| Crystal | Symmetry | Case | Method | ρ_calc [g cm⁻³] | Cohesive energy (E_coh) [eV per atom] |
|---|---|---|---|---|---|
| RuSiO₃ | C2/c | without spin polarization | r2SCAN | 5.60 | 5.66 |